DFT results

At the r2SCAN level, LaTiSi (space group P4/nmm) shows a density of 5.226 g/cm³, a mean distance to the nearest neighbour of 2.820 Å, a lattice constant a of 4.165 Å, a lattice constant c of 7.872 Å and a mean distance from the Ti site to its 8 nearest neighbours of 2.802 Å.

According to HSE06, F6LiV (space group Fm-3m) has a calculated band gap of 4.9 eV.

According to HSE06, N2RbV (space group I-42d) has a calculated band gap of 1.4 eV.

According to HSE06, AuCa2Pd (space group Fm-3m) (+0.5% equibiaxial strain in (110)) (remark: without LO-TO splitting) has a top optical phonon of 209 cm-1.

At the HSE06 level, ordered CsZnAs0.5P0.5 (space group C2/m) shows a highest zone-centre vibration of the computed cell of 312.4 cm⁻¹ and an energy of mixing from CsZnP and CsZnAs in the P63/mmc structure of 1.826 meV/atom.

At the SevenNet-0 (machine-learned potential) level, Li2Na2O4Sn (space group C2/m) (+3% axial strain along [100] at fixed cross-section) shows an energy relative to the unstrained cell of 4.092 meV/atom and a uniaxial stress, positive in tension of 3.399 GPa.

At the MS-PBEl level, AuCuZr4 (space group I422) shows a calculated band gap of 0.0 eV.

According to r2SCAN, AuTiZn2 (space group P4/mmm) has a lowest optical phonon at the zone centre (negative if imaginary) of 95.32 cm⁻¹.

According to PBEsol, O8ScTa2Y (space group P2) has a lowest optical phonon at the zone centre (negative if imaginary) of 90.00 cm⁻¹, a mean electronic relative permittivity of 4.877 and a long-wavelength refractive index (mean over directions) of 2.208.

At the SevenNet-0 (machine-learned potential) level, PdRu2Si2 (space group P4/mbm) shows an elastic constant C44 of 40.79 GPa, a Poisson's ratio (Hill average) of 0.404, a longitudinal speed of sound in a polycrystal of 5.337 km/s, a transverse speed of sound in a polycrystal of 2.142 km/s and an elastic Debye temperature of 302.9 K.

At the SevenNet-0 (machine-learned potential) level, AlCu (space group P6/mmm) (uniaxial strain ε = -1.2% along [1-100]) shows an energy relative to the unstrained cell of 0.687 meV/atom and a uniaxial stress, positive in tension of -1.191 GPa.

At the HSE06 level, HfLi2Se5Sr2 (space group C2/m) (-1.5% equibiaxial strain in (001)) shows a volume of 24 Å³/atom.

At the MS-B86bl level, AlCu4Y (space group F-43m) (lattice parameters set to ScCu4Al values) shows a density of states within about 0.2 eV of the Fermi level of 0.139 states/eV per atom.

According to PBEsol, ErKS2 (space group R-3m) (remark: not the ground state) has a lattice constant a of 3.993 Å, a lattice constant c of 21.52 Å, a density of 4.532 g/cm³ and a mean distance to the nearest neighbour of 2.825 Å. Experimentally, it has a = 3.993, c = 21.77 Å (α-NaFeO2 type, X-ray diffraction).

At the AK13 level, FH2Na3 (space group Immm) (remark: doubtful) shows a hole mass (harmonic mean over directions) of 3.807 m_e.

According to HSE06, SbY2 (space group P4/nmm) (remark: without LO-TO splitting) has a top optical phonon of 195 cm-1.

At the HSE06 level, AgInZr6 (space group Pm-3) shows a calculated band gap of 0.0 eV.

At the PBEsol level, ordered Sc0.5In0.5N (space group R-3m) shows an energy of formation of -0.9 eV/atom.

At the r2SCAN level, Br4I2K2Te (space group I4/m) (-3% equibiaxial strain in (001)) shows a calculated smallest direct gap of 2.319 eV.

At the PBEsol level, AsCaFZn (space group P4/nmm) (remark: doubtful: two programs disagree under PBEsol) shows a mean electronic relative permittivity of 8.316, a lattice thermal conductivity along the c axis at 300 K of 2.403 W/(m K) and a long-wavelength refractive index (mean over directions) of 2.884.

According to PBEsol, Mg4S4SeTeZn2 (space group Cm) (shear strain of +1.5% between the [001] and [010] directions) has a lowest optical phonon at the zone centre (negative if imaginary) of 56.95 cm⁻¹.

According to r2SCAN, KRhS2 (space group R-3m) has a lowest optical phonon at the zone centre (negative if imaginary) of 114.7 cm⁻¹, a mean lattice thermal conductivity at 300 K of 12.80 W/(m K), a lattice thermal conductivity across the c axis at 300 K of 16.66 W/(m K), a lattice thermal conductivity along the c axis at 300 K of 5.085 W/(m K) and a mean lattice thermal conductivity at 300 K with a single isotope of each element of 12.99 W/(m K).

At the PBEsol level, CHfZr3 (space group Pm-3m) shows a density of states within about 0.2 eV of the Fermi level of 1.113 states/eV per atom, a shear modulus (Hill average) of 63.67 GPa, a Young's modulus (Hill average) of 165.6 GPa, an elastic constant C11 of 225.5 GPa, an elastic constant C12 of 94.61 GPa and an elastic constant C44 of 62.50 GPa.

At the rMS-RPBEl level, ordered PbS0.25Se0.25Te0.5 (space group R3m) (remark: doubtful: it includes the strain energy of another functional's geometry) shows an energy of formation of -0.3 eV/atom.

According to HSE06, In5Li (space group P4/mmm) (remark: doubtful: it relaxed to a cell whose proportions differ from the given one's by over 8%) has an energy of formation of -0.1 eV/atom.

At the PBEsol level, Al5Ti (space group R-3c) shows a resistivity from phonons at 300 K (in the basal plane) of 31.68 μΩ cm, a resistivity from phonons at 300 K (along c) of 51.36 μΩ cm, an electron-phonon coupling constant λ of 0.419 and an electrons' mean free path at 300 K of 4.878 nm.

At the r2SCAN level, Bi2CoO6 (space group P-31m) (+2.4% axial strain along [0001] at fixed cross-section) shows an energy relative to the unstrained cell of 3.073 meV/atom.

At the r2SCAN+rVV10 level, CGe2Si2 (space group R3m) shows a calculated band gap of 0.0 eV.

At the PET-OMAD-S (machine-learned potential) level, BePb2SSe2 (space group P-3m1) (remark: without LO-TO splitting) shows a top optical phonon of 336 cm-1.

According to TASK, Br6KNaPbSn (space group R3) has a mean electron mass of 0.82 m_e.

According to r2SCANh+SOC, MgSe5Te2Zn6 (space group R3m) has a calculated smallest direct gap of 1.039 eV.

At the rMS-RPBEl level, AgMgO6SSe (space group Cm) shows an energy of formation of -1.0 eV/atom.